pyrite-type ruthenium ditelluride, temperature: 600, doping: 21 / r2SCAN with spin-orbit coupling / peak power factor with electrons at 600 K for 10 fs: 5.5 μW/(cm K²) / peak power factor with electrons at 600 K for 10 fs along the best axis: 5.5 μW/(cm K²) / conductivity mass with 10²¹ holes per cm³ at 600 K: 3.71 mₑ / peak power factor with holes at 600 K for 10 fs: 47.9 μW/(cm K²) / peak power factor with holes at 600 K for 10 fs along the best axis: 47.9 μW/(cm K²)
ZnGaAlSiN4 (space group I-4), temperature: 600, bands: hse06, doping: 21 / Boltzmann transport at a constant relaxation time (r2SCAN's bands fitted to HSE06's, with spin-orbit coupling) / peak power factor with electrons at 600 K for 10 fs: 12.9 μW/(cm K²) / peak power factor with electrons at 600 K for 10 fs along the best axis: 14.1 μW/(cm K²) / ratio of the best axis's peak power factor with electrons at 600 K to the worst axis's at that doping: 1.3 / Seebeck coefficient with 10²¹ holes per cm³ at 600 K from the bands alone: 237 μV/K / conductivity mass with 10²¹ holes per cm³ at 600 K: 2.46 mₑ / complexity factor with 10²¹ holes per cm³ at 600 K: 4.4
ZnAl2GeN4 (space group I-4), temperature: 600, doping: 21 / r2SCAN with spin-orbit coupling / peak power factor with electrons at 600 K for 10 fs: 5.9 μW/(cm K²) / peak power factor with electrons at 600 K for 10 fs along the best axis: 6.1 μW/(cm K²) / conductivity mass with 10²¹ holes per cm³ at 600 K: 1.66 mₑ / peak power factor with holes at 600 K for 10 fs: 87.5 μW/(cm K²) / peak power factor with holes at 600 K for 10 fs along the best axis: 109.4 μW/(cm K²)
delafossite copper gallium oxide, temperature: 600, bands: hse06, doping: 21 / Boltzmann transport at a constant relaxation time (r2SCAN's bands fitted to HSE06's, with spin-orbit coupling) / peak power factor with electrons at 600 K for 10 fs: 8.1 μW/(cm K²) / peak power factor with electrons at 600 K for 10 fs along the best axis: 10.3 μW/(cm K²) / ratio of the best axis's peak power factor with electrons at 600 K to the worst axis's at that doping: 1.5 / Seebeck coefficient with 10²¹ holes per cm³ at 600 K from the bands alone: 244 μV/K / conductivity mass with 10²¹ holes per cm³ at 600 K: 1.92 mₑ / complexity factor with 10²¹ holes per cm³ at 600 K: 6.9
tungsten disilicide (WSi2) (space group P6_222) / Boltzmann transport at a constant relaxation time (r2SCAN's bands fitted to HSE06's, with spin-orbit coupling) / peak power factor with electrons at 600 K for 10 fs: 19.9 μW/(cm K²) / peak power factor with electrons at 600 K for 10 fs along the best axis: 30.0 μW/(cm K²) / peak power factor with holes at 600 K for 10 fs: 28.7 μW/(cm K²) / peak power factor with holes at 600 K for 10 fs along the best axis: 33.6 μW/(cm K²) / Seebeck coefficient without doping at 600 K: -117 μV/K / conductivity mass with 10²⁰ electrons per cm³ at 600 K: 0.34 mₑ